r2SCAN-D4//ωB97X-D3(BJ) predicts that the Re(NH2)⁻ + O dissociation channel of electron attachment to an isolated ReO(NH2) molecule (remark: not checked against measurements; a structure keeps a stray imaginary mode) has a thermochemical onset at 0 K of 6.54 eV.

ωB97M-V//ωB97X-D3(BJ) predicts that the gas-phase electron-impact dissociative ionization e + SnCl2I → SnCl2⁺ + I + 2e (remark: not checked against measurements) has a thermochemical onset at 0 K of 10.63 eV.

r2SCAN-D4//ωB97X-D3(BJ) gives the gas-phase dissociative electron attachment e⁻ + BMeBr2 → BMeBr + Br⁻ (remark: not checked against measurements) a thermochemical onset at 0 K of 0.96 eV.

PBE0-D3(BJ)//ωB97X-D3(BJ) predicts that the gas-phase ion-pair formation e⁻ + GaH2(AsH3) → GaH2⁻ + AsH3⁺ + e⁻ (remark: not checked against measurements) has a thermochemical onset at 0 K of 9.00 eV.

B2GP-PLYP-D3(BJ)//ωB97X-D3(BJ) predicts that the gas-phase dissociative ionization e⁻ + HNEtMe → CH3NHCHCH3⁺ + H + 2 e⁻ (parent molecule: ethylmethylamine) (remark: this method's mean absolute error is over its lab check's limit) has a thermochemical onset at 0 K of 9.03 eV.

PBE0-D3(BJ)//ωB97X-D3(BJ) predicts that the gas-phase dissociative electron attachment e⁻ + Ti(C5Me5)(OMe)3 → Ti(C5Me5)(OMe)2⁻ + OCH3 (remark: not checked against measurements; a ground state's spin is unsure) has a thermochemical onset at 0 K of 3.62 eV.

PBE0-D3(BJ)//ωB97X-D3(BJ) predicts that the gas-phase dissociative electron attachment e⁻ + MoO(NMe2) → MoO + NMe2⁻ (remark: not checked against measurements) has a thermochemical onset at 0 K of 3.12 eV.

B2GP-PLYP-D3(BJ)//ωB97X-D3(BJ) predicts that the gas-phase dissociative ionization e⁻ + SiHMe(OEt)2 → SiMe(OEt)2⁺ + H + 2 e⁻ (remark: not checked against measurements) has a thermochemical onset at 0 K of 9.65 eV.

B2GP-PLYP-D3(BJ)//ωB97X-D3(BJ) predicts that the gas-phase electron-impact dissociative ionization e + AlHF2 → AlF2⁺ + H + 2e (remark: not checked against measurements) has a thermochemical onset at 0 K of 12.23 eV.

B2GP-PLYP-D3(BJ)//ωB97X-D3(BJ) predicts that the gas-phase ion-pair formation e⁻ + TaMeCl → TaMe⁺ + Cl⁻ + e⁻ (remark: not checked against measurements; a ground state's spin is unsure) has a thermochemical onset at 0 K of 8.16 eV.

ωB97M-V//ωB97X-D3(BJ) predicts that the dipolar dissociation (DD) channel e⁻ + GaCl(OH)2 → Cl⁻ + [Ga(OH)2]⁺ + e⁻ (gas phase) (remark: not checked against measurements) has a thermochemical onset at 0 K of 8.45 eV.

PBE0-D3(BJ)//ωB97X-D3(BJ) predicts that the gas-phase dissociative electron attachment e⁻ + C2F5CH=CH2 → C2F5 + C2H3⁻ (parent molecule: 3,3,4,4,4-pentafluoro-1-butene) (remark: not checked against measurements) has a thermochemical onset at 0 K of 3.83 eV.

PBE0-D3(BJ)//ωB97X-D3(BJ) gives the IrOBr⁻ + Br dissociation channel of electron attachment to an isolated IrOBr2 molecule (remark: not checked against measurements; includes a large, rough spin-orbit shift; a ground state's spin is unsure) a thermochemical onset at 0 K of 0.12 eV.

ωB97M-V//ωB97X-D3(BJ) gives the process TaCl3(NH2)(g) + e⁻ → TaCl2(NH2)(g) + Cl⁺(g) + 2e⁻ (remark: not checked against measurements; a ground state's spin is unsure; spin-contaminated) a thermochemical onset at 0 K of 17.39 eV.

PBE0-D3(BJ)//ωB97X-D3(BJ) predicts that the gas-phase dissociative ionization e⁻ + Cu(acac)(OH2) → Cu(acac) + H2O⁺ + 2 e⁻ (acac: acetylacetonato) (remark: not checked against measurements) has a thermochemical onset at 0 K of 13.07 eV.

r2SCAN-D4//ωB97X-D3(BJ) gives Os(OH)2⁻ formation through loss of neutral OH in DEA to gaseous Os(OH)3 (remark: not checked against measurements) a thermochemical onset at 0 K of 2.21 eV.

ωB97M-V//ωB97X-D3(BJ) predicts that the gas-phase ion-pair formation e⁻ + RhCp(CNMe) → Rh(CNMe)⁺ + Cp⁻ + e⁻ (CNMe: methyl isocyanide) (remark: not checked against measurements; a ground state's spin is unsure) has a thermochemical onset at 0 K of 7.49 eV.

B2GP-PLYP-D3(BJ)//ωB97X-D3(BJ) predicts that the gas-phase ion-pair formation e⁻ + PtOCl → PtCl⁺ + O⁻ + e⁻ (remark: not checked against measurements; a ground state's spin is unsure) has a thermochemical onset at 0 K of 12.04 eV.

r2SCAN-D4//ωB97X-D3(BJ) predicts that the gas-phase dissociative electron attachment e⁻ + GaMe3(PMe3) → GaMe2(PMe3)⁻ + CH3 (remark: not checked against measurements) has a thermochemical onset at 0 K of 2.59 eV.

PBE0-D3(BJ)//ωB97X-D3(BJ) predicts that dissociative electron attachment to gas-phase SnOCl2 yielding O⁻ and SnCl2 (remark: not checked against measurements) has a thermochemical onset at 0 K of 0.81 eV.

r2SCAN-D4//ωB97X-D3(BJ) gives the dipolar dissociation (DD) channel e⁻ + BH3(CO) → H⁻ + [BH2(CO)]⁺ + e⁻ (gas phase) (remark: not checked against measurements) a thermochemical onset at 0 K of 11.46 eV.

B2GP-PLYP-D3(BJ)//ωB97X-D3(BJ) predicts that the gas-phase dissociative electron attachment e⁻ + SeMeCl → SeCl + CH3⁻ (remark: not checked against measurements) has a thermochemical onset at 0 K of 2.58 eV.

ωB97M-V//ωB97X-D3(BJ) gives the gas-phase dissociative electron attachment e⁻ + Ru(acac)3 → Ru(acac)2 + acac⁻ (acac: acetylacetonato) (remark: not checked against measurements) a thermochemical onset at 0 K of 0.48 eV.

PBE0-D3(BJ)//ωB97X-D3(BJ) predicts that the gas-phase dissociative ionization e⁻ + GaMe(SiMe3) → GaMe + SiMe3⁺ + 2 e⁻ (remark: not checked against measurements) has a thermochemical onset at 0 K of 7.52 eV.

PBE0-D3(BJ)//ωB97X-D3(BJ) gives the gas-phase electron-impact dissociative ionization e + CuCl(NH2) → Cu(NH2)⁺ + Cl + 2e (remark: not checked against measurements; the double hybrid and the other functionals disagree) a thermochemical onset at 0 K of 11.50 eV.

CCSD(T)//ωB97X-D3(BJ) gives the gas-phase dissociative electron attachment e⁻ + GaH2(OtBu) → GaH2 + OtBu⁻ (remark: not checked against measurements) a thermochemical onset at 0 K of 2.34 eV.

ωB97M-V//ωB97X-D3(BJ) predicts that dissociative electron attachment to gas-phase NiCl2(THF) yielding NiCl2⁻ and tetrahydrofuran (thf: tetrahydrofuran) (remark: not checked against measurements) has a thermochemical onset at 0 K of -1.90 eV.

PBE0-D3(BJ)//ωB97X-D3(BJ) predicts that the gas-phase ion-pair formation e⁻ + InMe3(CO) → InMe2(CO)⁺ + CH3⁻ + e⁻ (remark: not checked against measurements) has a thermochemical onset at 0 K of 8.28 eV.

PBE0-D3(BJ)//ωB97X-D3(BJ) predicts that the gas-phase reaction e + RuCl2(CO)3 → CO⁺ + RuCl2(CO)2 + 2e (remark: not checked against measurements) has a thermochemical onset at 0 K of 15.40 eV.

PBE0-D3(BJ)//ωB97X-D3(BJ) predicts that the electron-induced heterolytic dissociation IrBr(CO)3 → IrBr(CO)2⁻ + CO⁺ in the gas phase (remark: not checked against measurements) has a thermochemical onset at 0 K of 13.45 eV.

r2SCAN-D4//ωB97X-D3(BJ) gives the gas-phase dissociative electron attachment e⁻ + SiF(NMe2)3 → SiF(NMe2)2⁻ + NMe2 (remark: not checked against measurements) a thermochemical onset at 0 K of 2.81 eV.

PBE0-D3(BJ)//ωB97X-D3(BJ) gives the process AlHBr2(g) + e⁻ → AlHBr(g) + Br⁺(g) + 2e⁻ (remark: not checked against measurements) a thermochemical onset at 0 K of 15.96 eV.